Q: What does HSE06@PBE give for an ultrathin sheet of GeSe4Sn?
A: The theoretical band gap is 0.84 eV.

Q: What does LDA give for PtS2Se2Sn (space group C2/m, no. 12)?
A: The theoretical band gap is 0.00 eV.

Task: estimate the HSE06 result for Cd6MgS3Se5Zn (space group Cm, no. 8).
Answer: theoretical band gap 1.83 eV

Q: What does WC give for InGaP2 (space group P3m1)?
A: The theoretical band gap is 0.56 eV.
In experiments on InGaP2 (phase not stated), the band gap is 1.8 eV.

Q: What does B3PW91 give for galena (PbS)?
A: The theoretical band gap is 1.53 eV.
Experimentally, it has a band gap of 0.41 eV (direct).

Q: What does LDA give for the (100) surface of monoclinic InGaO3 (space group C2/m) (19.1 Å film)?
A: The theoretical band gap is 1.69 eV.
In experiments on bulk InGaO3 (β-Ga2O3 type, C2/m), the band gap is 3.3 eV (approximate).

Task: estimate the PW91 result for the (10-10) surface of ScCuSi (space group P-62m) (5.5 Å film).
Answer: theoretical band gap 0.00 eV

Task: estimate the r2SCAN result for GeSi3 (space group Cm).
Answer: theoretical band gap 0.29 eV

Task: estimate the PBE0 result for InN3ScY(1 0 0) surface (space group Imm2, no. 44) (10.0 Å thin film).
Answer: theoretical band gap 1.45 eV

Q: What does PBEsol give for Hg2STe(11-20) surface (space group R3m, no. 160) (4.4 Å thin film)?
A: The theoretical band gap is 1.25 eV.

Task: estimate the HSE06@PBE result for O4SiSn(0 1 0) surface (space group Pc, no. 7) (5.3 Å thin film).
Answer: theoretical band gap 4.53 eV

Task: estimate the HSE06 result for La2O2Te(1 0 1) surface (space group I4/mmm, no. 139) (3.9 Å thin film).
Answer: theoretical band gap 2.60 eV